Calculated properties

HSEsol gives Cs2F3IPd in Amm2, orthorhombic a calculated smallest direct gap of 2.523 eV.